DFT results

Formula	Space group	Case	Method	Remark	Smallest-magnitude principal value of the ²⁷Al hyperfine tensor [MHz]	²⁷Al principal hyperfine constant A$_{ii}$ (middle in magnitude) [MHz]	Largest-magnitude principal component of A(²⁷Al) [MHz]
alpha-Al2O3	R-3c	Hf on Al's site next to a vacancy of Al, charge 0, spin 1, about C1 symmetry, nucleus: Al with 6 O at 1.84 to 1.99 Å, 3.38 Å from the atom with the most spin	HSE06	the isotropic part lacks core polarization	-8.73	-10.2	-10.8
w-AlN	-	Se$_{\mathrm{N}}$, charge 0, spin 1/2, about Cs symmetry, nucleus: Al with 4 N at 1.88 to 1.92 Å, 3.27 Å from the atom with the most spin	HSE06	the isotropic part lacks core polarization	44.0	44.1	48.2